Calculated properties

- trigonal SnZrS$_3$Se (P3m1, No. 156), S-site P (P$_{\mathrm{S}}$) (site 2 of 3), 1 in 12: PBE+D3(BJ) calculated largest gap near E$_F$ 0.359 eV, calculated highest occupied to lowest unoccupied eigenvalue gap 0.000 eV
- tetragonal Si (I4$_1$/amd, No. 141), neutral H interstitial (H$_{\mathrm{i}}$), under +1% of biaxial strain in the (001) plane, 32-atom cell: r2SCAN calculated largest gap near E$_F$ 0.471 eV, calculated highest occupied to lowest unoccupied eigenvalue gap 0.000 eV; vs measured: undoped Si (diamond structure, Fd-3m): band gap = 1.1 eV (0 K)